## TiMg<sub>6</sub>O<sub>8</sub> (Fm-3m, no. 225)
SCAN+rVV10 results
remark: doubtful: it includes the strain energy of another functional's geometry
formation energy: -3.17 eV per atom

## Ga<sub>7</sub>As<sub>5</sub>Sb<sub>2</sub> (Cm, no. 8), Si-for-Sb substitution (site 1 of 2), 1 of 6 replaced
r²SCAN+SOC results
remark: doubtful: it includes the strain energy of another functional's geometry
substitution energy: 0.53 eV

## SbSeCl (R-3m, no. 166), Sn-for-Sb substitution, 1 of 8 replaced
mTASK results
remark: doubtful: the moment doesn't fit the electron count, so bands are partly filled on this k-mesh
net spin moment of the cell: 0.781 μB
largest spin moment on one atom: 0.193 μB

## indium antimonide-IV (Cmcm, no. 63), W-for-In substitution (site 1 of 2), 1 of 12 replaced
r²SCAN results
remark: doubtful: it includes the strain energy of another functional's geometry
substitution energy: 2.64 eV